Computed values

hydroxylated m-ZrO2(001) (7.5 μ-OH per nm²), band of the bend of OH bonded to Mo and two Zr (mixed with the bend of OH bonded to two Zr; the higher in wavenumber of 2 such; one mode per cell) at the reacting site after the step O-H* + MoO2Cl2 → O-MoO2Cl* + HCl, cell area 1.1 nm²
functional: DFT (PBEsol)
remark: such values missed their lab check in r2SCAN+rVV10; the product may have lower forms
harmonic frequency: 751 cm⁻¹

OH-terminated amorphous InGaZnO4 (6.9 OH nm⁻²), band of the bend of OH bonded to two Zn (one mode per cell) at the reacting site after the step O-H* + O-MoO2Cl* → (O)2MoO2* + HCl (earlier: MoO2Cl2 binds at O-H and loses Cl as HCl), cell area 1.2 nm²
functional: rev-vdW-DF2
remark: such values missed their lab check in r2SCAN+rVV10; one small patch, and a learned potential made the glass; the product may have lower forms
harmonic frequency: 764 cm⁻¹

wurtzite gallium mononitride, Na-on-Ga substitution, charge -1, Cs but nearly C3v symmetry, local vibrational mode: the 7th highest of 8, mostly of atoms other than the defect's Na, in a phonon gap
functional: r2SCAN meta-GGA
remark: its lab check passed, but had no case like this; a nearby empty level may soften the modes too much
harmonic vibrational frequency: 499 cm⁻¹

amorphous SiO2 with 4.1 OH per nm², band of the Si-O stretch of O bonded to Ru and Si (the higher in wavenumber of 2 such; one mode per cell) at the reacting site after the step O-H* + O-Ru(C5H5)* → (O)2Ru* + CpH (earlier: RuCp2 binds at O-H and loses Cp as CpH), 1.5 nm² cell
functional: DFT (PBEsol)
remark: such values missed their lab check in r2SCAN+rVV10; one small patch, and a learned potential made the glass; the product may have lower forms
harmonic frequency: 1009 cm⁻¹